With PBEsol0, we obtain for ordered Cd0.4Hg0.4Zn0.2S in I-4m2 (-1.5% biaxial strain in the (001) plane) a volume of 23.3 Å³ per atom.